Computed values

LDA predicts that AlScSb2 (P3m1, trigonal) has a volume of 31.1 Å³ per atom.